DFT results

- rs-Al0.75Sc0.25N doped with 2.08 cation% Si and 2.08 anion% C, zero pressure, one Al35Sc12SiCN47 SQS: r2SCAN+rVV10 mean Bader net atomic charge on aluminum 2.53 e, mean Bader net atomic charge on scandium 1.89 e, mean Bader net atomic charge on silicon 2.98 e, mean Bader net atomic charge on nitrogen -2.37 e, mean Bader net atomic charge on carbon -2.77 e
- zb-AlN:Dy with Dy on 25% of cation sites, zero pressure, one Al36Dy12N48 SQS: r2SCAN+rVV10 mean Bader net atomic charge on aluminum 2.48 e, mean Bader net atomic charge on dysprosium 1.84 e, mean Bader net atomic charge on nitrogen -2.32 e
- Zn-Ti co-doped h-BN-like AlN (16.7% Zn, 16.7% Ti of cation sites), constrained to be planar, film constrained in plane to the (0001) net of the wurtzite phase, equibiaxial strain -3%, alloy modeled by one Al32Zn8Ti8N48 SQS: r2SCAN+rVV10 mean Bader net atomic charge on aluminum 2.52 e, mean Bader net atomic charge on zinc 1.11 e, mean Bader net atomic charge on titanium 2.02 e, mean Bader net atomic charge on nitrogen -2.20 e
- zinc blende Al0.75Sc0.25N co-doped with 8.33% Ca and 8.33% Hf on the cation sites, zero pressure, one Al28Sc12Hf4Ca4N48 SQS: r2SCAN+rVV10 mean Bader net atomic charge on aluminum 2.48 e, mean Bader net atomic charge on scandium 1.85 e, mean Bader net atomic charge on calcium 1.42 e, mean Bader net atomic charge on hafnium 2.28 e, mean Bader net atomic charge on nitrogen -2.22 e
- antipolar orthorhombic Pbca Hf0.5Zr0.5O2 with an aluminum cation fraction of 12.5% and a compensating oxygen-vacancy concentration of 3.12% of O sites, in-plane lattice fixed to the polar phase's (001) plane at +2% biaxial strain, most stable orientation of this phase, one Hf14Zr14Al4O62 special quasirandom structure: r2SCAN+rVV10 mean Bader net atomic charge on aluminum 2.59 e, mean Bader net atomic charge on hafnium 2.72 e, mean Bader net atomic charge on zirconium 2.68 e, mean Bader net atomic charge on oxygen -1.39 e
- Ga-La co-doped h-BN-like AlN (12.5% Ga, 12.5% La of cation sites), constrained to be planar, zero pressure, one Al36Ga6La6N48 SQS: r2SCAN+rVV10 mean Bader net atomic charge on aluminum 2.50 e, mean Bader net atomic charge on lanthanum 1.79 e, mean Bader net atomic charge on gallium 1.65 e, mean Bader net atomic charge on nitrogen -2.31 e
- vacancy-compensated antipolar Pbca-Hf0.5Zr0.5O2 (3.12 cation% Al, 3.12 cation% Sc, 1.56% of O sites vacant), zero pressure, one Hf15Zr15AlScO63 SQS: r2SCAN+rVV10 mean Bader net atomic charge on aluminum 2.59 e, mean Bader net atomic charge on hafnium 2.73 e, mean Bader net atomic charge on zirconium 2.68 e, mean Bader net atomic charge on scandium 2.14 e, mean Bader net atomic charge on oxygen -1.36 e